Computed values

We ran MACE-MPA-0 (machine-learned potential) on substitutional barium on the strontium site (Ba_Sr) (next to 1 Au and 2 Pd) in Sr₈Pd₅Au in I-4 (1 in 16) and found that its substitution energy is 0.14 eV.

When substitutional silicon on the manganese site (Si_Mn) in G-phase MnAl₁₂ (1 in 4) is calculated with rev-vdW-DF2 (remark: doubtful: it includes the strain energy of another functional's geometry), the substitution energy is 3.19 eV.

When substitutional antimony on the iridium site (Sb_Ir) (next to 3 Ir and 7 Si) in Ir₄Si₅ in P2₁/m (1 in 16) is calculated with r2SCAN+SOC (remark: doubtful: it includes the strain energy of another functional's geometry), the substitution energy is 5.30 eV.

When substitutional arsenic on the phosphorus site (As_P) in SrTiP₂O₈ in C2/c (1 in 8) is calculated with r2SCAN (remark: doubtful: the cell isn't fully relaxed), the substitution energy is 4.17 eV.

When substitutional iron on the nickel site (Fe_Ni) in Ti₂NiB₂ in P4/mbm (1 in 8) is calculated with MACE-MPA-0 (machine-learned potential), the substitution energy is -0.10 eV.

When substitutional strontium on the barium site (Sr_Ba) in BaLa₂O₄ in Fd-3m (1 in 4) is calculated with vdW-DF-cx (remark: doubtful: it includes the strain energy of another functional's geometry), the substitution energy is -0.01 eV.

When substitutional sodium on the titanium site (Na_Ti) in L12 titanium trialuminide (1 in 8) is calculated with HSE06, the substitution energy is 1.86 eV.

When substitutional vanadium on the silver site in α-silver gallium oxide (1 in 7) is calculated with HSE06 (remark: doubtful: it includes the strain energy of another functional's geometry), the substitution energy is -0.92 eV.

When substitutional magnesium on the gallium site (Mg_Ga) (site 4 of 4) in Ga₄Al₂PSb₅ in P3m1 (1 in 12) is calculated with HSE06 (remark: doubtful: it includes the strain energy of another functional's geometry), the substitution energy is 0.42 eV.

We ran HSE06 on Ge substituting for Ag in AgNCO in P21/m (1 in 8) (remark: doubtful: it includes the strain energy of another functional's geometry) and found that its substitution energy is 1.31 eV.

When substitutional cobalt on the manganese site (Co_Mn) in CuMn₂S₄ in I4₁/amd (1 in 8) is calculated with HSE06 (remark: doubtful: the cells may differ in a second way, such as a distortion that only some of them made, so their differences needn't come from the stated change), the substitution energy is 0.43 eV.

When substitutional antimony on the tellurium site (Sb_Te) in WMo₃Se₆Te₂ in Pmm2 (1 in 4) is calculated with PET-OMat-S+D3(BJ) (machine-learned potential), the substitution energy is 0.86 eV.

We ran PBEsol on In substituting for Al in Mo3Co3Al2 in R32 (1 in 8) and found that its substitution energy is 1.16 eV.

When Na substituting for Zr in HfZrB4 in P6/mmm (1 in 4) is calculated with PET-MAD-S 1.6 (machine-learned potential), the substitution energy is 3.94 eV.

We ran HSE06 on substitutional lutetium on the platinum site (Lu_Pt) (next to 10 Pt and 2 Ti) in TiPt₈ in I4/mmm (1 in 24) (remark: doubtful) and found that its substitution energy is -2.85 eV.

When substitutional nitrogen on the oxygen site (N_O) in Hf₂O in Pnnm (1 in 8) is calculated with r2SCAN+D3(BJ), the substitution energy is 1.52 eV.